Relaxed structures from a DFT study of an O vacancy near the interface of orthorhombic HfO2(100) on amorphous Al2O3

They can include metastable forms and reference structures, such as a clean host or a free molecule. Learned potentials proposed many of the starting structures, and made any amorphous part.

A periodic cell (Al108Hf100O361, charge +2), relaxed in HSE06:
569
Lattice="11.312 11.2991 0 -11.2096 11.2991 0 0 0 24.4026" pbc="T T T"
O 7.144 15.241 0.013
O -7.649 8.147 0.116
O 3.611 8.133 0.112
O 7.456 8.639 0.112
O -3.775 8.687 0.119
O -6.754 10.721 0.082
O 4.481 10.74 0.093
O -5.041 12.874 0.057
O 6.215 12.902 0.074
O 1.377 3.376 0.158
O -2.664 6.095 0.155
O 1.395 14.695 0.159
O -6.514 15.771 0.24
O 4.736 15.783 0.229
O -1.191 10.017 0.367
O -2.606 17.28 0.397
O -1.184 21.29 0.406
O -0.158 6.429 0.524
O -9.436 10.936 0.525
O 1.815 10.938 0.534
O -2.202 13.409 0.483
O 9.037 13.468 0.538
O -0.113 17.749 0.514
Hf -4.833 11.048 0.902
Hf 6.387 11.091 0.938
Hf 4.197 17.672 1.048
Hf -2.433 4.231 1.126
Hf 4.122 6.353 1.055
Hf -9.297 12.927 1.119
Hf 1.957 12.948 1.096
Hf -2.358 15.358 1.068
Hf -0.184 8.293 1.198
Hf -0.16 19.586 1.286
Hf 1.06 5.037 1.408
Hf -5.626 14.339 1.432
Hf 1.131 16.381 1.415
Hf -3.725 7.194 1.491
Hf -7.994 9.708 1.458
Hf 3.248 9.69 1.452
Hf -1.321 11.861 1.538
Hf 9.876 11.888 1.543
Hf 5.576 14.345 1.453
Hf -3.708 18.536 1.494
O -7.422 13.07 1.795
O 3.808 13.121 1.819
O -3.098 10.902 1.963
O 8.129 10.878 1.976
O -0.666 4.026 2.079
O 1.555 8.538 2.066
O 1.604 19.88 2.08
O -5.347 6.162 2.221
O -0.686 15.496 2.161
O -5.091 17.34 2.315
O -1.812 7.904 2.404
O 0.414 1.088 2.477
O 2.802 5.605 2.518
O -6.138 10.225 2.457
O 5.078 10.198 2.46
O 0.499 12.465 2.478
O 7.351 14.713 2.544
O 2.869 16.947 2.522
O -1.854 18.922 2.498
O -3.85 14.931 2.607
O 3.894 7.937 2.695
O -7.374 7.995 2.713
O 6.099 12.519 2.674
O -5.094 12.591 2.668
O 1.612 3.344 2.76
O -2.912 5.652 2.776
O -0.699 10.244 2.847
O 1.65 14.723 2.76
O -0.687 21.401 2.852
O 0.417 6.344 3.122
O -4.153 8.516 3.106
O 7.08 8.547 3.103
O -8.583 10.903 3.135
O 2.668 10.874 3.136
O -6.423 15.159 3.149
O 0.493 17.729 3.105
O 9.425 13.024 3.226
O -1.818 13.1 3.167
O 4.937 15.234 3.223
Hf -2.467 9.615 3.685
Hf 8.737 9.622 3.737
Hf -6.838 11.963 3.681
Hf 4.383 11.96 3.699
Hf -0.184 2.858 3.758
Hf -4.674 5.123 3.844
Hf 2.122 7.398 3.769
Hf -0.084 14.185 3.764
Hf 2.214 18.728 3.777
Hf 2.993 4.048 4.099
Hf -1.399 6.338 4.065
Hf -5.922 8.637 4.082
Hf 5.301 8.691 4.079
Hf -10.445 10.834 4.085
Hf 0.829 10.85 4.104
Hf -3.617 13.123 4.077
Hf 7.579 13.152 4.07
Hf 3.122 15.386 4.104
Hf -4.996 16.311 4.077
Hf -1.228 17.648 4.186
O 0.949 8.81 4.638
O -3.522 11.084 4.625
O 7.71 11.085 4.636
O -8.007 13.323 4.645
O 3.215 13.323 4.614
O -1.282 4.306 4.664
O -5.813 6.593 4.697
O 5.366 6.698 4.688
O -1.217 15.646 4.674
O 1.017 20.113 4.671
O 0.173 1.288 5.106
O 2.438 5.811 5.127
O -2.06 8.084 5.071
O -6.566 10.378 5.095
O 4.678 10.406 5.12
O 0.221 12.598 5.102
O 2.467 17.13 5.123
O -1.991 19.393 5.119
O -4.239 14.773 5.207
O 6.969 14.849 5.174
O -3.177 17.123 5.159
O 3.514 8.146 5.347
O -5.407 12.594 5.333
O 5.843 12.616 5.339
O 1.325 3.538 5.393
O -3.181 5.818 5.355
O -7.691 8.106 5.357
O -0.906 10.337 5.413
O 10.344 10.356 5.415
O 1.362 14.85 5.379
O -6.641 15.696 5.648
O -0.177 6.55 5.812
O -4.648 8.841 5.798
O 6.615 8.863 5.777
O -9.181 11.048 5.825
O 2.077 11.062 5.838
O -2.344 13.341 5.81
O 8.857 13.34 5.819
O 4.368 15.593 5.838
O -0.099 17.871 5.831
Hf -2.549 4.082 6.397
Hf 4.186 6.413 6.399
Hf -0.288 8.6 6.381
Hf -4.766 10.864 6.368
Hf 6.484 10.889 6.386
Hf -9.267 13.066 6.39
Hf 2.002 13.095 6.385
Hf -2.485 15.381 6.372
Hf 4.279 17.652 6.39
Hf -0.231 19.953 6.414
Hf 0.952 5.124 6.728
Hf -3.513 7.397 6.705
Hf -7.996 9.669 6.729
Hf 3.247 9.688 6.744
Hf -1.25 11.908 6.72
Hf 9.988 11.932 6.717
Hf -5.707 14.145 6.743
Hf 5.526 14.175 6.737
Hf 1.055 16.411 6.745
Hf -3.466 18.708 6.67
O -5.196 6.237 7.247
O 6.07 6.245 7.19
O -0.724 3.97 7.298
O 1.535 8.553 7.291
O -2.969 10.787 7.3
O 8.289 10.786 7.301
O -7.435 13.042 7.287
O 3.822 13.001 7.285
O -0.666 15.27 7.285
O 1.596 19.866 7.303
O 0.464 1.12 7.717
O 2.75 5.632 7.675
O -1.75 7.931 7.744
O 0.53 12.423 7.716
O -3.945 14.705 7.74
O 7.3 14.711 7.747
O 2.811 16.952 7.709
O -1.697 19.231 7.745
O -6.206 10.184 7.772
O 5.055 10.174 7.783
O -2.776 16.961 7.882
O 1.61 3.378 8.034
O -2.832 5.654 7.962
O -7.357 7.932 7.969
O 3.898 7.927 7.959
O -0.636 10.164 8.005
O -5.077 12.457 8
O 6.18 12.452 8.005
O 1.672 14.689 8.022
O -0.589 21.467 8.005
O 0.404 6.265 8.448
O -4.093 8.484 8.445
O 7.167 8.474 8.415
O -6.316 15.291 8.42
O 0.46 17.566 8.44
O -8.555 10.786 8.481
O 2.703 10.764 8.501
O -1.822 13.051 8.474
O 9.431 13.062 8.476
O 4.955 15.262 8.482
Hf -0.187 2.854 9.031
Hf -4.646 5.138 8.993
Hf 2.122 7.364 8.986
Hf -6.823 11.878 9.03
Hf 4.435 11.881 9.034
Hf -0.137 14.152 9.021
Hf -4.592 16.444 8.956
Hf 2.189 18.665 8.99
Hf -2.427 9.678 9.053
Hf 8.827 9.678 9.055
Hf 3.104 3.993 9.346
Hf -1.406 6.365 9.344
Hf -10.418 10.774 9.292
Hf 0.835 10.773 9.295
Hf -1.351 17.669 9.324
Hf -5.877 8.543 9.39
Hf 5.387 8.547 9.384
Hf -3.618 13.138 9.411
Hf 7.633 13.143 9.411
Hf 3.159 15.298 9.365
O -5.904 6.504 9.812
O 5.361 6.502 9.782
O 0.947 8.764 9.91
O -8.012 13.259 9.921
O 3.238 13.258 9.918
O 1 20.068 9.908
O -1.223 4.343 9.988
O -3.567 11.115 9.957
O 7.692 11.119 9.955
O -1.189 15.64 9.958
O 2.455 5.725 10.205
O 2.494 17.027 10.227
O 0.202 1.201 10.277
O 0.248 12.501 10.277
O -4.222 14.891 10.307
O 7.04 14.882 10.336
O -1.992 8.095 10.393
O -1.936 19.394 10.385
O -3.223 5.863 10.515
O -6.529 10.311 10.477
O 4.732 10.308 10.482
O -3.173 17.17 10.476
O -7.74 8.04 10.629
O 3.525 8.037 10.617
O -0.982 10.391 10.599
O 10.277 10.393 10.598
O 1.313 3.473 10.697
O -5.484 12.64 10.682
O 5.771 12.639 10.685
O 1.353 14.773 10.691
O -4.521 8.859 10.998
O 6.755 8.863 10.97
O -2.364 13.326 11.146
O -0.186 6.59 11.171
O -9.161 10.892 11.168
O 2.097 10.891 11.176
O 8.901 13.322 11.151
O -6.864 15.528 11.188
O 4.389 15.53 11.208
O -0.142 17.885 11.156
Hf -9.34 12.867 11.498
Hf 1.916 12.866 11.497
Hf -2.67 4.144 11.632
Hf 4.086 6.262 11.588
Hf -0.245 8.714 11.628
Hf -2.622 15.446 11.609
Hf 4.138 17.566 11.604
Hf -0.192 20.015 11.623
Hf -4.769 10.82 11.681
Hf 6.491 10.822 11.679
Hf 0.79 5.03 11.888
Hf -3.416 7.389 11.941
Hf 0.85 16.337 11.883
Hf -3.361 18.689 11.926
Hf -7.884 9.516 12.091
Hf 3.379 9.511 12.086
Hf -1.244 11.909 12.153
Hf 10.018 11.909 12.153
Hf -5.899 14.033 12.194
Hf 5.365 14.034 12.2
O -5.376 6.795 12.325
O 5.885 6.806 12.302
O -0.861 4.09 12.641
O -0.812 15.392 12.62
O 2.366 5.893 12.699
O -2.867 10.633 12.671
O 8.391 10.634 12.672
O -7.81 13.26 12.73
O 3.448 13.263 12.726
O 2.417 17.197 12.711
O 1.497 8.502 12.755
O 1.545 19.801 12.758
O 0.396 1.627 12.902
O 0.442 12.927 12.902
O -4.125 14.685 12.925
O 7.14 14.678 12.941
O -2.915 16.984 13.046
O -2.963 5.685 13.069
O -1.616 8.058 13.096
O -6.071 9.787 13.148
O 5.199 9.769 13.14
O -0.199 10.309 13.082
O -1.561 19.356 13.092
O -0.15 21.608 13.082
O -5.109 12.23 13.181
O 6.143 12.223 13.182
O -7.458 7.692 13.392
O 3.804 7.685 13.381
O -3.897 8.217 13.816
O 7.367 8.214 13.802
O -1.87 1.939 13.894
Al -0.336 2.953 13.928
O 1.364 3.852 13.88
Al -5.654 7.759 13.869
Al 5.607 7.768 13.853
O -8.411 10.408 13.873
O 2.861 10.404 13.871
O -1.826 13.243 13.886
Al -0.293 14.26 13.915
O 1.41 15.155 13.87
Al 2.105 7.132 14.01
Al 2.154 18.435 14.017
Al -2.618 9.477 14.052
Al 8.644 9.476 14.05
O -6.803 15.073 14.097
O 4.457 15.073 14.1
Al 2.883 2.878 14.161
Al 1.19 9.88 14.166
Al 2.93 14.184 14.153
Al 1.234 21.181 14.171
Al -3.332 14.013 14.33
Al 7.939 14.009 14.343
O 0.318 6.338 14.415
O 0.369 17.637 14.415
Al -3.603 5.724 14.713
Al -1.114 7.329 14.705
Al -3.551 17.026 14.693
Al -1.056 18.633 14.7
O -5.354 6.058 14.773
O 5.909 6.061 14.756
Al -4.844 11.64 14.81
Al 6.421 11.634 14.809
Al -7.07 9.916 14.977
Al 4.194 9.911 14.983
Al 4.462 5.146 15.164
O -3.508 10.527 15.232
O 7.753 10.518 15.237
Al 4.511 16.439 15.174
O 2.752 5.793 15.323
O 1.574 8.39 15.256
O 2.799 17.088 15.329
O 1.616 19.69 15.262
O -3.208 4.126 15.393
Al 0.968 4.94 15.373
O -1.265 9.023 15.368
O -3.16 15.43 15.382
Al 1.018 16.238 15.371
O -1.212 20.323 15.369
O -6.02 8.495 15.457
O 5.246 8.49 15.452
O -4.271 13.128 15.479
O 7.003 13.113 15.483
O -8.864 13.397 15.538
O 2.391 13.408 15.532
O -0.496 3.85 15.561
O -10.496 10.943 15.613
O 0.773 10.943 15.605
O -0.449 15.151 15.551
O -2.36 6.569 15.707
O -2.308 17.869 15.693
O -6.221 11.283 15.779
O 5.045 11.279 15.78
O -8.051 9.908 16.493
O 3.218 9.903 16.499
Al -9.544 12.191 16.49
Al 1.717 12.198 16.48
Al -1.929 3.985 16.625
Al -0.289 9.93 16.557
Al -1.88 15.285 16.616
Al -0.24 21.226 16.567
O 4.434 4.86 16.916
Al 2.198 8.601 16.916
Al -3.086 10.27 16.926
Al 8.174 10.268 16.933
O 4.478 16.156 16.925
Al 2.245 19.904 16.922
Al -5.17 8.111 16.96
Al 6.096 8.111 16.957
O -2.222 2.325 17.239
O 1.158 5.211 17.192
Al -3.926 13.289 17.171
Al 7.34 13.283 17.176
O -2.177 13.627 17.234
O 1.2 16.512 17.194
O -3.436 8.597 17.291
O 7.83 8.592 17.291
Al 2.911 5.633 17.445
O -4.639 6.432 17.396
O -1.487 10.867 17.416
O 9.773 10.862 17.432
Al 2.957 16.934 17.447
O -4.579 17.732 17.394
Al -6.937 10.95 17.463
Al 4.329 10.952 17.465
Al -2.739 6.855 17.637
Al -2.678 18.152 17.615
O 0.478 1.381 17.73
O 3.079 7.351 17.744
O -3.946 11.597 17.736
O 0.53 12.688 17.718
O 3.126 18.653 17.743
O 0.711 9.134 17.781
O 7.326 11.595 17.754
O -8.424 11.934 17.846
O 2.843 11.944 17.833
O 0.761 20.435 17.795
O -5.945 9.374 17.888
O 5.326 9.373 17.891
O 6.462 14.496 17.933
Al -5.293 16.146 17.883
Al 5.965 16.14 17.887
O -2.323 5.056 17.967
O -4.799 14.494 17.956
O -2.264 16.359 17.96
Al -1.134 12.51 18.145
Al -1.185 1.21 18.152
O -0.977 7.121 18.233
O -0.933 18.433 18.234
Al 0.211 5.821 18.572
Al 0.252 17.13 18.569
O -6.186 11.539 19.003
O 5.08 11.542 19.006
Al 1.692 12.387 19.144
Al -9.579 12.369 19.159
O 3.079 5.321 19.268
Al 0.037 8.306 19.273
O 3.136 16.627 19.27
Al 0.085 19.606 19.295
Al -4.346 11.378 19.448
O 1.201 6.971 19.471
Al 6.919 11.379 19.466
O 1.25 18.272 19.471
Al -6.301 9.209 19.575
Al 4.964 9.21 19.578
O -5.407 16.247 19.642
O 5.871 16.242 19.648
O -1.145 2.065 19.743
O 1.638 2.821 19.733
O -0.469 4.7 19.748
O -3.32 6.788 19.701
Al 3.036 7.221 19.725
O -1.086 13.387 19.725
O 1.7 14.139 19.71
O -3.274 18.065 19.74
Al 3.089 18.518 19.727
O -6.307 7.468 19.843
O -8.076 9.171 19.818
O 3.19 9.177 19.813
O -0.426 16.022 19.761
Al -2.273 5.114 19.927
O 4.952 7.469 19.856
Al -2.231 16.416 19.945
O -10.748 11.125 19.971
O 0.525 11.147 19.951
O -2.509 11.447 20.038
O -1.476 8.866 20.114
O 8.736 11.429 20.093
Al 3.014 3.86 20.21
O -6.807 14.107 20.247
Al 3.074 15.169 20.213
O -1.428 20.141 20.154
O -3.185 3.672 20.303
Al 6.255 6.446 20.338
Al -4.994 6.455 20.32
O -4.868 9.949 20.337
O -4.466 12.903 20.349
O 4.465 14.123 20.279
O -3.149 14.972 20.282
Al 0.044 3.162 20.387
O 6.386 9.952 20.355
Al -6.796 12.362 20.42
Al 4.481 12.375 20.424
O 6.792 12.911 20.356
Al 0.107 14.477 20.366
Al -4.996 14.655 20.352
Al 6.279 14.668 20.403
O -8.477 11.84 20.513
O 2.794 11.859 20.501
Al -1.057 10.549 20.636
Al -2.674 13.247 20.594
Al 8.584 13.24 20.633
Al -9.23 10.195 20.743
Al 2.035 10.214 20.721
Al 10.192 10.533 20.666
O 0.813 8.909 20.954
O 0.861 20.193 20.991
Al -2.397 7.664 21.112
Al -2.357 18.94 21.152
O -1.983 5.966 21.542
O -1.958 17.235 21.596
O 3.008 7.146 21.794
O 3.08 18.439 21.794
O 2.502 4.258 21.919
O -6.227 11.602 21.95
O 2.541 15.568 21.915
O -3.536 8.688 22.032
O 5.033 11.607 21.957
O 0.182 2.723 22.1
O -4.87 6.252 22.058
O 7.698 8.666 22.051
Al -4.957 10.253 22.078
Al 6.293 10.256 22.098
O 0.245 14.014 22.072
O -4.868 17.538 22.087
O -5.1 14.818 22.193
O 6.2 14.832 22.232
O 0.467 6.3 22.438
Al 0.282 8.057 22.378
O -8.506 10.053 22.42
O 2.745 10.079 22.409
O -1 10.528 22.391
O 10.248 10.483 22.424
O -2.555 13.341 22.37
O 8.714 13.347 22.409
O 0.516 17.611 22.436
Al 0.307 19.37 22.426
O -5.985 8.865 22.541
Al 2.129 5.862 22.631
O 5.246 8.872 22.552
Al 2.18 17.174 22.631
Al -7.682 8.514 22.788
Al 3.544 8.526 22.787
Al 1.76 2.948 22.887
O -1.423 7.949 22.886
Al 1.805 14.267 22.888
O -1.407 19.21 22.928
Al -4.694 7.763 23.095
Al 6.513 7.755 23.104
Al -7.58 11.43 23.094
Al 3.678 11.447 23.09
Al -4.081 13.747 23.223
Al -1.248 5.97 23.263
Al 7.23 13.801 23.305
Al -1.152 17.253 23.292
Al -1.138 2.443 23.417
Al -2.434 9.545 23.371
Al 8.812 9.533 23.39
O -3.853 10.841 23.365
O 7.389 10.814 23.408
O -8.496 12.886 23.4
O 2.763 12.905 23.401
Al -1.076 13.705 23.351
Al -5.209 16.242 23.366
Al 6.075 16.28 23.371
O -1.208 15.468 23.734
O -1.267 4.201 23.767
O 0.837 8.876 23.806
Al 0.284 10.618 23.769
Al 0.309 21.905 23.821
O 0.842 20.163 23.876
O -0.165 1.059 24.212
O -0.075 12.371 24.186
O -5.355 6.669 24.316
O 2.451 5.81 24.363
O 5.898 6.655 24.369
O -4.12 15.177 24.365
O 2.479 17.11 24.361
